1. TaNbCo4 (#187), NSP calculation: LAK electronic DOS in a window of about ±0.4 eV centered on the Fermi energy 1.326 states/eV per atom